First-principles data

Pd3CuAl4 in No. 123; r²SCAN; states at the Fermi level per eV per atom of its element (Pd 4d) 0.18; states at the Fermi level per eV per atom of its element (Cu 3d) 0.062; states at the Fermi level per eV per atom of its element (Al 3p) 0.27
Rh3Pd2B2 in C2/m; r²SCAN; resistivity times mean free path along worst axis 17.0 ×10⁻¹⁶ Ω m²; spin polarisation of current 5 %
Cs2Sn2SeS2 in No. 12; r²SCAN+rVV10; nearest neighbours (Sn–S) 2.62 Å; nearest neighbours (Sn–Se) 2.67 Å; nearest neighbours (Cs–S) 3.47 Å
C24H36N2O6S2 in No. 2; r²SCAN+rVV10; hole mass (along a) 6.0 m_e